Crystal  Space group  Theory  Result  lab value
Sc₄CI₅  No. 12  r2SCAN+rVV10  density 4.98 g/cm³; energy above competing phases -18 meV/atom; cohesive energy 4.38 eV/atom; states at Fermi level 0.48 per eV per atom  -
Li₃Ti₄N₉  No. 12  r2SCAN+D4  density 3.69 g/cm³  -
Na₂Rb  No. 74  PBEsol  density 1.39 g/cm³; states at Fermi level 0.56 per eV per atom  -
Ca₃NaSbO₆  No. 167  r2SCAN  density 4.20 g/cm³; energy above competing phases -3 meV/atom; cohesive energy 5.06 eV/atom  -
Sb₂O₆Te  No. 4  r2SCAN  density 5.28 g/cm³; energy above competing phases 37 meV/atom; cohesive energy 4.03 eV/atom  -
TiNb2MoN4  P-6m2  LDA  density 8.01 g/cm³; states at Fermi level 0.36 per eV per atom  -
CoNi2BeSi2  P-3m1  r2SCAN  density 6.64 g/cm³; energy above competing phases 67 meV/atom; cohesive energy 4.97 eV/atom; states at Fermi level 0.32 per eV per atom  -
BePt₂Li  No. 166  r2SCAN  density 14.39 g/cm³; energy above competing phases 27 meV/atom; cohesive energy 4.90 eV/atom; states at Fermi level 0.23 per eV per atom  -
In₃FeO₆  No. 206  r2SCAN+U  density 6.62 g/cm³; energy above competing phases 38 meV/atom  -
LiP4  C2/m  r2SCAN  density 2.26 g/cm³; energy above competing phases 81 meV/atom; cohesive energy 3.26 eV/atom  -
HfSbTe  P4/nmm  r2SCAN+D4  density 9.52 g/cm³; energy above competing phases 208 meV/atom; states at Fermi level 0.43 per eV per atom  -
SnPdMgLi  No. 216  r2SCAN  density 6.32 g/cm³; energy above competing phases -35 meV/atom; cohesive energy 3.26 eV/atom; states at Fermi level 0.26 per eV per atom  -
Nb₄Te₃O₁₆  No. 4  r2SCAN+D4  density 5.28 g/cm³  -
BaIn2Te4  I-4  r2SCAN+rVV10  density 5.42 g/cm³; energy above competing phases 58 meV/atom; cohesive energy 3.41 eV/atom  -
Rb2TiF6  P63mc  r2SCAN  density 3.69 g/cm³; energy above competing phases 8 meV/atom; cohesive energy 4.80 eV/atom  Rb2TiF6 (P-3m1): density = 3.6 g/cm³
Hg₄ScH₃  No. 156  PBEsol  density 10.69 g/cm³; states at Fermi level 0.16 per eV per atom  -